Computed values

ordered Sn₀.₅Ge₀.₅Sb₂Te₃Se, ultrathin sheet
functional: PET-OMAD-S (machine-learned potential)
energy of mixing from SnGeSb4Te8 and SnGeSb4Se8 as such sheets: 15.03 meV/atom